Calculations on diffusion of Pt along the (10-11)[1-210] symmetric tilt GB in hcp Ru with RPBE (remark: the same calculation in r2SCAN missed its lab check) yield a total activation energy for diffusion along [1-210] of 3.50 eV, a total activation energy for diffusion along [10-1-2] of 4.05 eV, an activation energy difference relative to bulk diffusion, along the easiest direction of -1.18 eV and an activation energy in the easiest direction minus the bulk value, plus the segregation energy of -1.24 eV.

Calculations on the gas-phase oxidative addition Mo(CH2CHCHCH2)2 + CH4 → MoH(CH2CHCHCH2)2(CH3) with ωB97X-D3(BJ) yield a Δ‡S at 298 K and 1 bar (triplet path, vs. separated reactants) of -136.3 J/(mol K) and a zero-point energy contribution to the activation enthalpy relative to the separated reactants on the triplet pathway of -4.7 kJ/mol.

Calculations on a Zn atom (bonded to 4 O; 3.51 Å from the defect) at interstitial H (charge -1; as H on metal; nearest metals Ga at 1.5 Å, Ga at 3.3 Å, Zn at 3.3 Å, Ga at 3.3 Å and Ga at 3.4 Å) in amorphous Ga-Zn oxide (Ga:Zn = 2:1) with r2SCAN (remark: not checked against measurements; a learned potential made the glass; usually not the lowest form at this charge; includes a lasting rearrangement of the glass; without the cell's charged background, about 0.2 eV higher per unit of positive charge; with the core hole its sign may differ) yield a ΔEB(Zn 1s, initial state) with respect to the pristine-film Zn average of -0.07 eV and a defect-induced initial-state shift in the Zn 1s binding energy of the same atom of -0.07 eV.

Calculations on an ordered monolayer of the carboxylic acid C8H8O2 (R-COOH → RCOO* + ½ H2, R = benzyl) on bare Mo(110) with rev-vdW-DF2 (remark: this kind of calculation missed its lab check; at one density or more, a carboxylate has bent over, and binds through its carbon too) yield an optimal packing density among 3.58, 4.09 and 4.77 (lowest energy per molecule) of 3.58 molecules/nm².

With ωB97X-D3(BJ), we obtain for the bimolecular gas-phase insertion step SiCl2 + Ti(CH3)Cl3 → Ti(SiCl2CH3)Cl3 an activation entropy at 298 K and 1 bar relative to the separated reactants on the singlet surface of -150.0 J/(mol K) and a ΔE_ZPE (singlet TS minus separated reactants) of 1.0 kJ/mol.

Calculations on C on O's site next to N on O's site in monoclinic ZrO2 (P21/c) (charge +2, spin 1/2, on the O site with 3 Zr at a mean 2.09 Å and the O site with 3 Zr at a mean 2.09 Å, about C1 symmetry, nucleus: O with 4 Zr at 2.13 to 2.29 Å, 2.61 Å from the atom with the most spin) with r2SCAN on HSE06 geometries (remark: in a test radical the isotropic part was over 25% off the all-electron value) yield a Fermi contact hyperfine coupling a_iso of ¹⁷O of -13.1 MHz and a ¹⁷O anisotropic hfi parameter (A∥ − a)/2 of -2.65 MHz.

With r2SCAN+rVV10//rev-vdW-DF2, we obtain for AlFI3* → AlI3* + F* on the Al-terminated D0₂₃ ZrAl3(110) surface (remark: the same calculation in rev-vdW-DF2 missed its lab check; DFT didn't follow the whole path) an Ea from the adsorbed reactant of 0.81 eV.

Calculations on the ligand transfer F* + Si(CH3)4 → CH3* + SiF(CH3)3, which hands CH3 to a top Ga atom (originally bonded to 5 F) on amorphous GaF3 (1.39 nm² cell) with ωB97M-V//r2SCAN+rVV10 (remark: r2SCAN+rVV10 missed its lab check on barriers; one site of one small amorphous model) yield an energy barrier from the adsorbed state of 0.94 eV, a relative energy of the transition state, with the separated reactants as zero of 0.40 eV and a reverse activation barrier relative to the adsorbed products of 1.42 eV.

With DD-PBE0 on HSE06 geometries, we obtain for a Va_Al-Mg_Al pair in AlN (aluminum nitride) (charge 0, spin 1, about Cs symmetry, nucleus: Al with 4 N at 1.87 to 1.88 Å, 5.11 Å from the atom with the most spin, mean of 2 alike) (remark: the ground state is unsure; may be spin-contaminated; the isotropic part lacks core polarization) an isotropic ²⁷Al HFCC of -14.4 MHz and a b(²⁷Al) = (A∥ − A_iso)/2 of 0.68 MHz.

With HSE06 ΔSCF, we obtain for a C atom (bonded to 4 Si at 1.81 to 1.91 Å; bonded to the added Si; 2.3 Å into the 4H-SiC from the interface) at Si on C's site (charge +2; 2.6 Å into the 4H-SiC from the interface) in a stack of SiO2 layer on the 4H-SiC(11-20) surface (remark: atoms' shifts narrowly missed their lab check; one small model of the interface; includes a wider rearrangement of the stack; atoms move off their sites; not converged with the cell's size) a shift in the carbon 1s core-electron binding energy from its mean inside the pristine 4H-SiC of 0.81 eV.

Calculations on Ge interstitial in a-La2O3 (ground-state site in each structural model, averaged over models) with DD-PBE0 on r2SCAN geometries (remark: not checked against measurements; a learned potential made the glass; this method may prefer other sites) yield an E(+4/+2) - E_VBM of 2.67 eV.

With rev-vdW-DF2 with HSE06 band edges, we obtain for Ge_Ga in GaAl3P4 (P-43m) (ordered compound, μi set to the pure elements) (remark: not checked against measurements) an E_form (EF at midgap) of 0.90 eV and a favoured charge state with the Fermi energy at the middle of the band gap of 1 e.